DFT results

## Ti<sub>2</sub>GaAl<sub>3</sub> in Cmmm, orthorhombic
DFT (r2SCAN) results
imaginary part of the interband dielectric function at 0.5 eV: 60
imaginary part of the interband dielectric function at 0.75 eV: 47
imaginary part of the interband dielectric function at 1 eV: 34
imaginary part of the interband dielectric function at 1.25 eV: 25
imaginary part of the interband dielectric function at 1.5 eV: 21
imaginary part of the interband dielectric function at 2 eV: 23

## MgMnNi2C in P4/mmm
DFT (r2SCAN) results
imaginary part of the interband dielectric function at 0.5 eV: 50
imaginary part of the interband dielectric function at 0.75 eV: 25
imaginary part of the interband dielectric function at 1 eV: 15
imaginary part of the interband dielectric function at 1.25 eV: 18
imaginary part of the interband dielectric function at 1.5 eV: 33
imaginary part of the interband dielectric function at 2 eV: 21

## Au<sub>4</sub>Zn<sub>3</sub> in R-3, rhombohedral
DFT (r2SCAN) results
imaginary part of the interband dielectric function at 0.5 eV: 111
imaginary part of the interband dielectric function at 0.75 eV: 40
imaginary part of the interband dielectric function at 1 eV: 16
imaginary part of the interband dielectric function at 1.25 eV: 8.8
imaginary part of the interband dielectric function at 1.5 eV: 5.5
imaginary part of the interband dielectric function at 2 eV: 6.7

## Ni<sub>8</sub>As in I4/mmm, tetragonal
DFT (r2SCAN) results
imaginary part of the interband dielectric function at 3 eV: 10
imaginary part of the interband dielectric function at 5 eV: 6.8

## ZrRu4Zn2Ge in P4/mmm
DFT (r2SCAN) results
imaginary part of the interband dielectric function at 3 eV: 19
imaginary part of the interband dielectric function at 5 eV: 11

## Heusler Ru2TaAl in Fm-3m
DFT (r2SCAN) results
imaginary part of the interband dielectric function at 0.5 eV: 0.89
imaginary part of the interband dielectric function at 0.75 eV: 5.4
imaginary part of the interband dielectric function at 1 eV: 8.5
imaginary part of the interband dielectric function at 1.25 eV: 12
imaginary part of the interband dielectric function at 1.5 eV: 16
imaginary part of the interband dielectric function at 2 eV: 20

## LaYAl<sub>2</sub> in Fm-3m, cubic
DFT (r2SCAN) results
imaginary part of the interband dielectric function at 3 eV: 14
imaginary part of the interband dielectric function at 5 eV: 2.9

## La<sub>2</sub>InSn<sub>2</sub> in P4/mbm, tetragonal
DFT (r2SCAN) results
imaginary part of the interband dielectric function at 0.5 eV: 34
imaginary part of the interband dielectric function at 0.75 eV: 31
imaginary part of the interband dielectric function at 1 eV: 28
imaginary part of the interband dielectric function at 1.25 eV: 35
imaginary part of the interband dielectric function at 1.5 eV: 26
imaginary part of the interband dielectric function at 2 eV: 23

## ScCu<sub>5</sub>In<sub>7</sub> in Imm2, orthorhombic
DFT (r2SCAN) results
imaginary part of the interband dielectric function at 3 eV: 15
imaginary part of the interband dielectric function at 5 eV: 5.4

## HfFe<sub>4</sub>Sn in F-43m, cubic
DFT (r2SCAN) results
imaginary part of the interband dielectric function at 3 eV: 17
imaginary part of the interband dielectric function at 5 eV: 9.5

## BaGa<sub>2</sub> in Imma, orthorhombic
DFT (r2SCAN) results
imaginary part of the interband dielectric function at 0.5 eV: 28
imaginary part of the interband dielectric function at 0.75 eV: 22
imaginary part of the interband dielectric function at 1 eV: 18
imaginary part of the interband dielectric function at 1.25 eV: 24
imaginary part of the interband dielectric function at 1.5 eV: 33
imaginary part of the interband dielectric function at 2 eV: 31

## CaRu<sub>2</sub>Zn<sub>3</sub> in P6/mmm, hexagonal
DFT (r2SCAN) results
imaginary part of the interband dielectric function at 0.5 eV: 78
imaginary part of the interband dielectric function at 0.75 eV: 42
imaginary part of the interband dielectric function at 1 eV: 36
imaginary part of the interband dielectric function at 1.25 eV: 22
imaginary part of the interband dielectric function at 1.5 eV: 18
imaginary part of the interband dielectric function at 2 eV: 16

## Ba2CuPtO6 in P-3m1
r²SCAN+U results
imaginary part of the interband dielectric function at 3 eV: 1.9
imaginary part of the interband dielectric function at 5 eV: 5.1

## Sc<sub>4</sub>Ni<sub>2</sub>PtZn in R-3m, rhombohedral
DFT (r2SCAN) results
imaginary part of the interband dielectric function at 3 eV: 8.5
imaginary part of the interband dielectric function at 5 eV: 9.1

## Zr<sub>6</sub>RuGe<sub>2</sub> in P-62m, hexagonal
DFT (r2SCAN) results
imaginary part of the interband dielectric function at 0.5 eV: 94
imaginary part of the interband dielectric function at 0.75 eV: 59
imaginary part of the interband dielectric function at 1 eV: 41
imaginary part of the interband dielectric function at 1.25 eV: 28
imaginary part of the interband dielectric function at 1.5 eV: 26
imaginary part of the interband dielectric function at 2 eV: 17

## CaAu2Ge2 in I4/mmm
DFT (r2SCAN) results
imaginary part of the interband dielectric function at 3 eV: 18
imaginary part of the interband dielectric function at 5 eV: 6.3

## Pt<sub>7</sub>Cu in Fm-3m, cubic
DFT (r2SCAN) results
imaginary part of the interband dielectric function at 3 eV: 9.4
imaginary part of the interband dielectric function at 5 eV: 4.4

## NaAuIn<sub>2</sub> in Cmcm, orthorhombic
DFT (r2SCAN) results
imaginary part of the interband dielectric function at 3 eV: 12
imaginary part of the interband dielectric function at 5 eV: 3.1

## La<sub>2</sub>Pt<sub>7</sub> in R-3m, rhombohedral
DFT (r2SCAN) results
imaginary part of the interband dielectric function at 3 eV: 15
imaginary part of the interband dielectric function at 5 eV: 7.9

## La2CuAg in Pmn21
DFT (r2SCAN) results
imaginary part of the interband dielectric function at 0.5 eV: 71
imaginary part of the interband dielectric function at 0.75 eV: 59
imaginary part of the interband dielectric function at 1 eV: 45
imaginary part of the interband dielectric function at 1.25 eV: 42
imaginary part of the interband dielectric function at 1.5 eV: 27
imaginary part of the interband dielectric function at 2 eV: 13

## VW<sub>2</sub>Al in P4<sub>2</sub>/mmc, tetragonal
DFT (r2SCAN) results
imaginary part of the interband dielectric function at 3 eV: 23
imaginary part of the interband dielectric function at 5 eV: 14

## Sr<sub>2</sub>Cu<sub>2</sub>Ga<sub>3</sub> in C2/m, monoclinic
DFT (r2SCAN) results
imaginary part of the interband dielectric function at 3 eV: 10
imaginary part of the interband dielectric function at 5 eV: 5.3

## KPb(CO<sub>3</sub>)<sub>2</sub> in C2/c, monoclinic
DFT (r2SCAN) results
imaginary part of the interband dielectric function at 3 eV: 1.6
imaginary part of the interband dielectric function at 5 eV: 0.49

## ZrFeZn<sub>4</sub> in F-43m, cubic
DFT (r2SCAN) results
imaginary part of the interband dielectric function at 0.5 eV: 78
imaginary part of the interband dielectric function at 0.75 eV: 64
imaginary part of the interband dielectric function at 1 eV: 54
imaginary part of the interband dielectric function at 1.25 eV: 43
imaginary part of the interband dielectric function at 1.5 eV: 32
imaginary part of the interband dielectric function at 2 eV: 22